DFT results

1. PrMg2 (Fd-3m): r2SCAN meta-GGA R at λ = 450 nm 55 %, R at λ = 550 nm 52 %, R at λ = 633 nm 56 %, R at λ = 650 nm 59 %
2. Sn₂AgNi (P3̄m1, trigonal): r2SCAN meta-GGA R at λ = 450 nm 60 %, R at λ = 550 nm 57 %, R at λ = 633 nm 59 %, R at λ = 650 nm 59 %